Calculations on neutral antisite Ga on the Y sublattice in ordered YCu₂Ga₀.₅Al₁.₅ (#115) (30-atom cell, chemical potentials of the pure elements) with HSE (remark: doubtful: it includes the strain energy of another functional's geometry) yield a defect formation energy of 3.28 eV.
Calculations on As at the N position in BeCN₂ (#122) (on 1 of 24 sublattice sites) with GGA-PBEsol (remark: doubtful: the cell isn't fully relaxed) yield a theoretical widest gap near the Fermi level of 2.748 eV and a theoretical gap between filled and empty levels of 2.748 eV.
With HISS, we obtain for K₂MoCl₄Br₂ (#12) a volume of 29.6 Å³/atom.
With GGA-PBEsol, we obtain for a thin (100)-oriented layer of CaBi₂F₈ (thickness ≈ 8 Å, indices referred to the ordered cell, Cl substituted for the outermost F) an ionization energy of 5.33 eV.
With GGA-PBEsol, we obtain for a (10-11)-oriented CoNi surface (#166) (film 8.5 angstroms in thickness) a work function of 4.91 eV.
Calculations on a neutral H interstitial in Zr2PdZn2 (P4/mbm) (30-atom cell) with r²SCAN yield a largest shift of a host atom of 0.030 Å.
With GGA-PBEsol, we obtain for the neutral Si vacancy (site 2 of 2) in ordered Ge₀.₆Si₀.₄ (#119) (in the silicon-rich limit, using a cell of 30 atoms) a defect formation energy of 2.64 eV.
Calculations on a neutral La self-interstitial in LaZrGe (#129) (24-atom supercell) with GGA-PBEsol yield a density of states within about 0.4 eV of the Fermi level of 0.908 states/eV per atom.
With PET-OMat-S (machine-learned potential), we obtain for ordered YNi₄Si₀.₅Ge₀.₅ (#71) an energy of formation of -0.56 eV/atom.
With r²SCAN, we obtain for S at the As position (site 2 of 2) in Ga₇PAs₂Sb₄ (#8) (on 1 of 6 sublattice sites) (remark: doubtful) a substitution energy of 0.19 eV.
Calculations on the neutral vanadium vacancy (site 1 of 3) in HfV₃O₈ (#8) (36-atom supercell) with r²SCAN (remark: doubtful: the result may have an error that comes from the set-up or the analysis) yield a mean outward shift of the defect site's first shell of neighbours of 0.179 Å.
Calculations on the neutral Nb vacancy (site 1 of 5) in TaNb₁₂Sb₃ (#47) (32-atom supercell) with GGA-PBEsol yield a density of states within about 0.4 eV of the Fermi level of 0.837 states/eV per atom.
With r2SCAN-L, we obtain for a neutral Se interstitial in SnSSe (P63mc) (24-atom cell, from the pure elements) (remark: doubtful: it includes the strain energy of another functional's geometry) a defect formation energy of 2.11 eV.
With SG4, we obtain for a thin (10-10)-oriented layer of Cs₂LaAgI₆ (thickness ≈ 7 Å, Br substituted for the outermost I) an electron affinity of 2.08 eV.
With DFT-LDA, we obtain for Sb substituting for S (next to 3 Sn) in ZrSn3S4Se4 (C2/m) (1 in 8) (remark: doubtful: it includes the strain energy of another functional's geometry) a substitution energy of 0.88 eV.
Calculations on neutral antisite Sn on the Cd sublattice in K₂CdSn (#63) (32-atom supercell) with r2SCAN+D3(BJ) (remark: doubtful: the moment doesn't fit the electron count, so bands are partly filled on this k-mesh) yield a net spin moment of the cell of 1.25 μB and a largest spin moment on one atom of 0.177 μB.